Calculated properties

We ran WC on PbZn3Se2Te2 in Pm and found that its calculated band gap is 0.88 eV.

When Br1 Cl2 Sc1 in P1, No. 1 is calculated with rVV10, the volume is 27.4 Å³ per atom.

When Nb2CuGe (niobium copper germanide) in P4/mmm, No. 123 is calculated with HSE06 hybrid DFT, the volume is 15.5 Å³ per atom.

We ran r2SCAN meta-GGA on Ti2NbSb (titanium niobium antimonide) in Ama2, No. 40 and found that its lattice constant a is 5.235 Å, its lattice constant b is 7.315 Å, its lattice constant c is 7.463 Å, its density is 7.214 g/cm³ and its mean distance to the nearest neighbour is 2.680 Å.

When Au1 Cl1 Se1 in P-1, No. 2 is calculated with optPBE-vdW, the bulk modulus is 18 GPa.

When theta-Al2O3 in C2/m (+1% biaxial strain in the (001) plane) is calculated with GGA-PBEsol, the energy relative to the unstrained cell is 2.270 meV/atom and the mean in-plane stress, positive in tension is 3.844 GPa.

When Gd2Si2O7 (gadolinium pyrosilicate) in C2/m, No. 12 is calculated with r2SCAN meta-GGA, the lowest optical phonon at the zone centre (negative if imaginary) is 75.23 cm⁻¹.

When Hf1 S1 Se7 Sn3 in P3m1, No. 156 (-1.2% isotropic strain within the (0001) plane) is calculated with r2SCAN+D3(BJ), the energy relative to the unstrained cell is 3.294 meV/atom and the mean in-plane stress, positive in tension is -1.760 GPa.

We ran GGA-PBEsol on Cs3TlCl4 (cesium thallium chloride) in I4/mmm, No. 139 and found that its elastic constant C33 is 36.98 GPa, its elastic constant C44 is 3.77 GPa, its highest zone-centre vibration of the computed cell is 127.0 cm⁻¹, its Poisson's ratio (Hill average) is 0.316, its longitudinal speed of sound in a polycrystal is 2.521 km/s and its transverse speed of sound in a polycrystal is 1.307 km/s.

When Cd2AlBiO6 (cadmium aluminum bismuth oxide) in R3, No. 146 is calculated with PBE0+SOC, the calculated smallest direct gap is 2.792 eV.

We ran r2SCAN meta-GGA on In4AuSb4As in Imm2 and found that its formation energy is -0.12 eV per atom.

When Rb2MgCdF6 in Fm-3m is calculated with vdW-DF-C09, the Poisson's ratio (Hill average) is 0.281, the longitudinal speed of sound in a polycrystal is 4.859 km/s, the transverse speed of sound in a polycrystal is 2.683 km/s and the elastic Debye temperature is 359.3 K.

When NiAg2Cu3 intermetallic in P2/m, No. 10 is calculated with SevenNet-l3i5 (machine-learned potential), the formation energy is 0.12 eV per atom.

We ran r2SCAN meta-GGA on ZrAgIn2 intermetallic in P4/mmm, No. 123 and found that its resistivity times mean free path, ρλ (in the basal plane) is 19.53 10⁻¹⁶ Ω m² and its resistivity times mean free path, ρλ (along c) is 14.14 10⁻¹⁶ Ω m².

When Ba2PdCu intermetallic in R3m, No. 160 is calculated with DFT-LDA (remark: doubtful: it includes the strain energy of another functional's geometry), the formation energy is -0.25 eV per atom.

We ran DFT-LDA on Ag2 As1 Bi1 O6 in C2, No. 5 (+2.4% strain applied along the [100] axis) and found that its volume is 13.2 Å³ per atom.

When As1 Ca4 Mg2 Sb3 in Cm, No. 8 is calculated with PET-MAD-S 1.6 (machine-learned potential), the bulk modulus is 38 GPa.

We ran r2SCAN+D3(BJ)-ATM on Li4IClBr2 in I-4 and found that its static dielectric constant is 4.7.

When Ga2 In3 P3 Sb2 in R3m, No. 160 is calculated with MACE-MPA-0 (machine-learned potential), the formation energy is -0.14 eV per atom.

We ran SevenNet-l3i5 (machine-learned potential) on K2ZnPbO4 (potassium zinc lead oxide) in P2/m, No. 10 (remark: without LO-TO splitting) and found that its highest zone-center phonon is 468 cm⁻¹.

We ran HSE06 hybrid DFT on ScNb5 in Cmmm (remark: doubtful: it includes the strain energy of another functional's geometry) and found that its formation energy is 0.12 eV per atom.

When Hf2 N2 O1 in I4/mmm, No. 139 is calculated with WC, the calculated band gap is 1.76 eV.

When CsRbLi2Hg2Se4 in Cmm2 is calculated with PBEsol+SOC (remark: doubtful: it includes the strain energy of another functional's geometry), the formation energy is -0.87 eV per atom.

We ran PET-OMat-S (machine-learned potential) on Al1 Ga2 P1 Sb2 in Imm2, No. 44 and found that its volume is 26.6 Å³ per atom.

We ran MACE-MPA-0 (machine-learned potential) on CdPtAl5 intermetallic in P4/mmm, No. 123 and found that its lowest optical phonon at the zone centre (negative if imaginary) is 61.23 cm⁻¹.

When AlB2-type TaB2 in P6/mmm is calculated with r2SCAN meta-GGA, the lowest optical phonon at the zone centre (negative if imaginary) is 404.5 cm⁻¹.

When InGaAs2 in I-42d is calculated with r2SCAN meta-GGA (remark: without LO-TO splitting), the highest zone-center phonon is 257 cm⁻¹.

We ran DD-PBE0 on LiRuF6 (lithium ruthenium fluoride) in P312, No. 149 and found that its largest spin moment on one atom is 1.974 μB.

When ordered Na0.25Li0.75Br in Pm-3m, No. 221 is calculated with GGA-PBEsol, the mean electronic relative permittivity is 3.356, the long-wavelength refractive index (mean over directions) is 1.832 and the birefringence (extraordinary less ordinary index) is 0.000.

We ran r2SCAN meta-GGA on Ga4 La4 S1 Se1 in C2/m, No. 12 and found that its mean distance from the Ga site to its 3 nearest neighbours is 2.513 Å.

We ran GGA-PBEsol on Al3 As2 In3 Sb4 in P3m1, No. 156 and found that its shear modulus (Hill average) is 25.36 GPa, its Young's modulus (Hill average) is 65.33 GPa, its elastic constant C11 is 88.35 GPa, its elastic constant C12 is 34.61 GPa, its elastic constant C13 is 29.29 GPa and its elastic constant C33 is 99.34 GPa.

We ran r2SCAN+SOC on Mg2Sc2Cu3Zn intermetallic in P-4m2, No. 115 and found that its volume is 16.3 Å³ per atom.